Computed values

## wurtzite HgTe in No. 186
PBEsol+D3 results
formation enthalpy: -0.08 eV/atom
measured: HgTe (cubic, F-43m): formation enthalpy -32.2 kJ/mol (298 K)

## Nb$_{3}$NaK$_{2}$S$_{9}$ in No. 156
DFT-PBE results
formation enthalpy: -0.94 eV/atom

## ZrHfSi$_{2}$S$_{2}$ in No. 74
DFT-PBE results
formation enthalpy: -1.18 eV/atom

## SnHgSe$_{3}$ in No. 156, 2D slab, 1 layer
PBE+D3(BJ) results
formation enthalpy: -0.10 eV/atom

## Pb2Cd2Sn2TeSe5 in Cm
DFT-PBEsol results
formation enthalpy: -0.44 eV/atom

## CdPdCa$_{2}$ in No. 38
PET-OMat-S (machine-learned potential) results
formation enthalpy: -0.50 eV/atom

## BiRb$_{3}$ in No. 194
PET-OMat-S (machine-learned potential) results
formation enthalpy: -0.32 eV/atom

## NbWGeSi$_{3}$ in No. 6
optB88-vdW results
formation enthalpy: -0.14 eV/atom

## spinel Ti$_{2}$LiO$_{4}$ in No. 227
AM05 results
formation enthalpy: -3.02 eV/atom

## Co2Ni2HfZrSi4 in C222
DFT-PBEsol results
formation enthalpy: -0.84 eV/atom

## Nb$_{2}$Zr$_{2}$TiHfN$_{6}$ in No. 38
DFT (LDA) results
remark: doubtful: it includes the strain energy of another functional's geometry
formation enthalpy: -1.88 eV/atom

## AuAg$_{2}$Ca$_{3}$PSb$_{2}$ in No. 6
PET-OMat-S (machine-learned potential) results
formation enthalpy: -0.72 eV/atom

## Si4GeC3 in P-43m
vdW-DF-cx results
remark: doubtful: it includes the strain energy of another functional's geometry
formation enthalpy: 0.18 eV/atom

## Ga$_{3}$InMg$_{2}$O$_{8}$ in No. 166
SevenNet-l3i5 (machine-learned potential) results
formation enthalpy: -2.04 eV/atom

## GaAl$_{4}$As$_{3}$Sb$_{2}$ in No. 160
MACE-MPA-0 (machine-learned potential) results
formation enthalpy: -0.30 eV/atom

## HfZrTiSe6 in R3
rev-vdW-DF2 results
formation enthalpy: -1.29 eV/atom

## HfZr2N3 in P-3m1
DFT-PBEsol results
formation enthalpy: -1.97 eV/atom

## rock salt PbTe in No. 225
PBE+SOC results
remark: doubtful: it includes the strain energy of another functional's geometry
formation enthalpy: -0.36 eV/atom
measured: formation enthalpy -73.2 kJ/mol (B1, 298 K)

## VZr2NbO8 in I-4
LAK results
remark: doubtful: it includes the strain energy of another functional's geometry
formation enthalpy: -3.35 eV/atom

## TiMgO$_{3}$ in No. 12
WC results
formation enthalpy: -3.08 eV/atom
measured: TiMgO3 (geikielite, R-3): formation enthalpy -375.8 kcal/mol

## TiZr$_{3}$Hf$_{2}$C$_{2}$N$_{4}$ in No. 38
DFT-PBEsol results
remark: doubtful: it includes the strain energy of another functional's geometry
formation enthalpy: -1.62 eV/atom

## scheelite-type VYO$_{4}$ in No. 88
MS2 results
remark: doubtful: it includes the strain energy of another functional's geometry
formation enthalpy: -3.04 eV/atom

## Ag$_{5}$Li$_{3}$ in No. 156
MACE-MPA-0 (machine-learned potential) results
formation enthalpy: -0.08 eV/atom

## wurtzite CdS in P63mc
DFT-r2SCAN results
remark: doubtful: it includes the strain energy of another functional's geometry
formation enthalpy: -0.82 eV/atom
measured: formation enthalpy -34 kcal/mol